First-principles data

- scission of surface-bound CH3C(C)NH into surface-bound CH3CNH and a carbon adatom on Rh(111): rev-vdW-DF2 (remark: not checked against measurements) ΔE_r (each adsorbed species calculated separately) -0.05 eV
- H2* + O* → OH* + H* on Mo(110) (8.0 O/nm² precoverage), cell cross-section 1.12 nm^2: RPBE//rev-vdW-DF2 (remark: not checked against measurements) ΔE_r (each adsorbed species calculated separately) -0.04 eV
- the reaction PH3* → PH2* + H* on Ru/Si-terminated CsCl-type RuSi(110): r2SCAN+rVV10//rev-vdW-DF2 (remark: not checked against measurements) ΔE_r (each adsorbed species calculated separately) -0.16 eV
- reaction Ir(cyclo[CH2CHCHCHCHCH])(EtCp)* → Ir(EtCp)* + cyclo[CH2CHCHCHCHCH]* on Ir(211): RPBE//rev-vdW-DF2 (remark: this method puts whole depositions too far uphill) ΔE_r (each adsorbed species calculated separately) -0.86 eV
- N–O bond scission of NO* to N* + O* over the Al/Ir termination of IrAl(110): optB88-vdW//rev-vdW-DF2 (remark: not checked against measurements) ΔE_r (each adsorbed species calculated separately) -1.93 eV
- amorphous SiO2 with 4.1 Si-CH3 per nm², etch step (*O)3Si(CH3) + HF(g) → (*O)2SiF(CH3) + *OH (HF breaking the Si-O back bond), at the Si that starts bonded to O at 1.62, O at 1.64, O at 1.67 and C at 1.85 Å, whose 1.62 Å bond breaks, 1.45 nm² cell: RPBE//r2SCAN+rVV10 (remark: not checked against measurements; may include the release of crowding strain; one patch of a glass that a learned potential made; one site of one small amorphous model) product energy relative to the separated reactants -0.03 eV
- SiHN(CH3)2(ads) → N(CH3)2(ads) + SiH(ads) on TaSi2(10-12) with Si termination: r2SCAN+rVV10//rev-vdW-DF2 (remark: not checked against measurements) ΔE_r (each adsorbed species calculated separately) -0.36 eV
- bare Ru(0001), reaction HfCp2Cl2 → C10H9Cl2Hf* + H* (by C-H scission; HfCp2Cl2 = dichlorobis(cyclopentadienyl)hafnium) at a full inhibitor layer of butanethiol (bound by BuSH → C4H9S* + ½ H2; 5.7 per nm²), less one molecule per cell,, 1.57 nm² cell: r2SCAN+rVV10 (remark: not checked against measurements) adsorbed-product state energy with respect to the isolated reactants 0.46 eV
- amorphous Al2O3 with 7.2 OH per nm², reaction O-H* + AlMe2(OiPr) → O-AlMe2* + iPrOH (AlMe2(OiPr) = isopropoxodimethylaluminium) at a full inhibitor layer of aniline (bound by aniline + OH* → C6H6N* + H2O; 4.5 per nm²), 1.11 nm² cell: ωB97M-V//r2SCAN+rVV10 (remark: not checked against measurements; one patch of a glass that a learned potential made; the slab has a lower form) adsorbed-product state energy with respect to the isolated reactants -0.96 eV, reaction energy between isolated reactants and isolated products -0.92 eV
- the reaction CH3CH2CH2* → CH3CHCH2* + H* on Si-terminated tetragonal MoSi2(112): optB88-vdW//rev-vdW-DF2 (remark: not checked against measurements) ΔE_r (each adsorbed species calculated separately) 0.27 eV
- CH2CH + O → C2H2 + OH reaction with all species adsorbed on W(110): r2SCAN+rVV10//rev-vdW-DF2 (remark: not checked against measurements) ΔE_r (each adsorbed species calculated separately) -0.12 eV
- otherwise clean silicon (001) surface with (2×1) terraces separated by rebonded SB steps, reaction H* + H* → H2(g) (recombinative desorption) at the two atoms of the upper terrace's last dimer (Si-H and Si-H), periodic surface cell, 4.73 nm²: r2SCAN+rVV10 (remark: not checked against measurements; the steps were kept buckled, though a level form with spins is lower in some methods) reaction energy with products still adsorbed 1.94 eV